We ran SevenNet-0 (machine-learned potential) on Zr₄InC₂Se (P6̄m2, No. 187) (remark: without LO-TO splitting) and found that its highest-frequency Γ mode without LO–TO splitting is 427 cm-1. We ran PET-OMat-S (machine-learned potential) on Li4Cl3Br (Pm-3m) (remark: without LO-TO splitting) and found that its highest-frequency Γ mode without LO–TO splitting is 276 cm-1. We ran PBEsol on BaCaAu₂Bi₂ (P3̄m1, No. 164) (remark: without LO-TO splitting) and found that its highest-frequency Γ mode without LO–TO splitting is 176 cm-1. When AuSnIn₂ (Pm, No. 6) is calculated with SevenNet-0 (machine-learned potential) (remark: without LO-TO splitting), the highest-frequency Γ mode without LO–TO splitting is 112 cm-1. When Fe₂CoPd₂Ni (P4mm, No. 99) is calculated with MACE-MPA-0 (machine-learned potential) (remark: without LO-TO splitting), the highest-frequency Γ mode without LO–TO splitting is 228 cm-1. When Zr₃Zn (Pmmm, No. 47) is calculated with PBEsol (remark: without LO-TO splitting), the highest-frequency Γ mode without LO–TO splitting is 198 cm-1. We ran r2SCAN on CsAuS (Cmcm, No. 63) (remark: without LO-TO splitting) and found that its highest-frequency Γ mode without LO–TO splitting is 329 cm-1. When Tl₂BaSn₂Te₄ (C2/m, No. 12) (under uniaxial strain of -1.5% in the [010] direction) is calculated with PBEsol (remark: without LO-TO splitting), the highest-frequency Γ mode without LO–TO splitting is 145 cm-1. When KGaGeBrCl5 (P1) is calculated with PBEsol (remark: without LO-TO splitting), the highest-frequency Γ mode without LO–TO splitting is 282 cm-1. When Sc3Sb2Se (Immm) is calculated with r2SCAN (remark: without LO-TO splitting), the highest-frequency Γ mode without LO–TO splitting is 241 cm-1. We ran r2SCAN on Ti₂Se (P6₃/mmc, No. 194) (fixed Ti₂Te cell) (remark: without LO-TO splitting) and found that its highest-frequency Γ mode without LO–TO splitting is 262 cm-1. We ran MACE-MPA-0 (machine-learned potential) on CoAlCu (I4mm, No. 107) (remark: without LO-TO splitting) and found that its highest-frequency Γ mode without LO–TO splitting is 284 cm-1. We ran rVV10 on HfSn2S4Se2 (Cm) (-2.4% biaxial strain in the (001) plane) (remark: without LO-TO splitting) and found that its highest-frequency Γ mode without LO–TO splitting is 320 cm-1. When SnGe5 (Imm2) (+1.5% biaxial strain in the (010) plane) is calculated with LDA (remark: without LO-TO splitting), the highest-frequency Γ mode without LO–TO splitting is 278 cm-1. We ran LDA on BeMgSe₂ (P4̄m2, No. 115) (remark: without LO-TO splitting) and found that its highest-frequency Γ mode without LO–TO splitting is 517 cm-1. We ran PBEsol on TiNbGaAl (Pmmm, No. 47) (remark: without LO-TO splitting) and found that its highest-frequency Γ mode without LO–TO splitting is 328 cm-1. When Pt2Au3 (R-3m) is calculated with MACE-MPA-0 (machine-learned potential) (remark: without LO-TO splitting), the highest-frequency Γ mode without LO–TO splitting is 141 cm-1. We ran HSE06 on Pt₂B (P6₃/mmc, No. 194) (remark: without LO-TO splitting) and found that its highest-frequency Γ mode without LO–TO splitting is 538 cm-1. When K2NiF4-type barium orthostannate (under biaxial strain of +1.6% in the (001) plane, other dimensions fixed) is calculated with PBEsol (remark: without LO-TO splitting), the highest-frequency Γ mode without LO–TO splitting is 542 cm-1. When WMoSn (I4/mmm, No. 139) (under 1.5 GPa) is calculated with PBEsol (remark: without LO-TO splitting), the highest-frequency Γ mode without LO–TO splitting is 255 cm-1. When Ba₂GaAl (R3m, No. 160) (under biaxial strain of +4.5% in the (0001) plane, other dimensions fixed) is calculated with PET-OMat-S (machine-learned potential) (remark: without LO-TO splitting), the highest-frequency Γ mode without LO–TO splitting is 219 cm-1. When As₄Se₄Br₃Cl (Cm, No. 8) (fixed Sb₄Se₄Br₃Cl cell) is calculated with r2SCAN+D3(BJ) (remark: without LO-TO splitting), the highest-frequency Γ mode without LO–TO splitting is 297 cm-1. When NbAuLi (Cmme, No. 67) (under 3 GPa) is calculated with PBEsol (remark: without LO-TO splitting), the highest-frequency Γ mode without LO–TO splitting is 424 cm-1. We ran PBEsol on HfSiC₂ (P3m1, No. 156) (remark: without LO-TO splitting) and found that its highest-frequency Γ mode without LO–TO splitting is 785 cm-1. When Hf₂S (dihafnium sulfide) (P6₃/mmc, No. 194) ((0001) in-plane biaxial strain of +0.75%) is calculated with PBEsol (remark: without LO-TO splitting), the highest-frequency Γ mode without LO–TO splitting is 324 cm-1. We ran PBEsol on In₆WO₁₂ (R3̄, No. 148) (remark: without LO-TO splitting) and found that its highest-frequency Γ mode without LO–TO splitting is 800 cm-1. We ran PET-OMat-S (machine-learned potential) on Co₂NiAl₃ (C2/m, No. 12) ((001) in-plane biaxial strain of -4.5%) (remark: without LO-TO splitting) and found that its highest-frequency Γ mode without LO–TO splitting is 438 cm-1. When SrMg2InSn (I4mm) (+5.4% shear strain between [110] and [001]) is calculated with PET-OMAD-S (machine-learned potential) (remark: without LO-TO splitting), the highest-frequency Γ mode without LO–TO splitting is 233 cm-1. When HfTiGe₂O₈ (I4̄, No. 82) (under 2 GPa) is calculated with r2SCAN (remark: without LO-TO splitting), the highest-frequency Γ mode without LO–TO splitting is 815 cm-1. We ran HSE06 on Ba₂C₂Te (C2/m, No. 12) (remark: without LO-TO splitting) and found that its highest-frequency Γ mode without LO–TO splitting is 1924 cm-1. When In₅N₄ (R3̄m, No. 166) is calculated with rVV10 (remark: without LO-TO splitting), the highest-frequency Γ mode without LO–TO splitting is 465 cm-1. We ran HSE06 on ScAu₄ (I4/m, No. 87) (under uniaxial strain of +0.8% in the [110] direction) (remark: without LO-TO splitting) and found that its highest-frequency Γ mode without LO–TO splitting is 217 cm-1.